Computed values

isolated slab with 6 metal-atom layers built from bulk P42/nmc ZrO2 in the (101) orientation, indexed on a 3.6 × 3.6 × 5.2 Å cell, bare, doped with 1 Ge for Zr per 45 Å² cell, dopants in the middle layers; r2SCAN+rVV10 (remark: not checked against measurements); average effective coordination number of Ge: 4.0; mean Ge–ligand bond length: 1.806 Å; average Bader charge of Ge: 2.46 e; avg. bond-vector change (far from dopants): 0.09 Å
M-phase (P21/c) Hf0.5Zr0.5O2 (-111) film with 6 layers of metal ions and vacuum on both sides, Hf and Zr in alternate planes, bare, doped with 1 Ge for Hf per 44 Å² cell, dopants in the second cation layer; r2SCAN+rVV10 (remark: not checked against measurements); average effective coordination number of Ge: 5.5; mean Ge–ligand bond length: 1.920 Å; average Bader charge of Ge: 2.49 e; avg. bond-vector change (far from dopants): 0.03 Å